Computed values

| Compound | Symmetry | Theory | Result | experiment |
|---|---|---|---|---|
| rhombohedral hafnium gallium carbide (Hf₂GaC) | R3m | r²SCAN | average atomic basin volume of hafnium from Bader analysis 13.9 Å^3; average atomic basin volume of gallium from Bader analysis 23.5 Å^3; average atomic basin volume of carbon from Bader analysis 13.6 Å^3 | - |
| Sc6SiTe5 | C2/m | r²SCAN | magnetic moment 0.08 μB per atom | - |
| monoclinic MnCO₃ (manganese carbonate) | P2/c | r2SCAN+U | incompressibility 108 GPa | MnCO3 (rhodochrosite, R-3c): bulk modulus = 114 GPa (300 K) |
| tetragonal Li₂TlI₂Br | P-4m2 | r2SCAN+rVV10 | conduction-band density-of-states effective mass 0.50 m_e; CB effective density of states at 300 K 8.9e+18 per cm³; spacing of the two lowest CBs 0.21 eV; hole effective mass 1.2 m_e; hole DOS effective mass 5.6 m_e; effective valence band density of states (300 K) 3.3e+20 per cm³ | - |